DFT results

Ba₄AsTe₂I [I4/mmm]
functional: DFT (PBEsol)
formation energy from the elements: -1.63 eV per atom

Co3Pd [P63/mmc], spins ferromagnetic
functional: MS2
remark: doubtful: it includes the strain energy of another functional's geometry
formation energy from the elements: -0.04 eV per atom

ZrIrSi [P6̄2m]
functional: PET-OMat-S (machine-learned potential)
formation energy from the elements: -1.08 eV per atom

YPdAs2 [P4/nmm]
functional: HSE06 hybrid DFT
formation energy from the elements: -1.03 eV per atom

Li₃AgLu₄Te₈ [P3̄m1]
functional: PET-OMat-S (machine-learned potential)
formation energy from the elements: -1.16 eV per atom

Lu2SSe2 [C2]
functional: SevenNet-l3i5 (machine-learned potential)
formation energy from the elements: -1.90 eV per atom

K3TaSe4 [I-42m]
functional: r2SCAN meta-GGA
formation energy from the elements: -1.24 eV per atom

TiPtSi [P6₃mc]
functional: r2SCAN+rVV10
formation energy from the elements: -1.01 eV per atom